Simulation summary

r2SCAN meta-GGA gives an extra N atom in amorphous Ru80P20 (in one cell, at the highest saddle of the easiest endless path, with nearby atoms Ru 1.87, Ru 1.89, Ru 1.95, Ru 2.00 Å away, without zero-point energy) (remark: not checked against measurements; for H in metallic glasses such barriers are mostly above the measured ones; a learned potential made the glass) an activation energy of permeation (per atom, from N2 gas) of 1.81 eV and an activation energy of diffusion of 1.46 eV.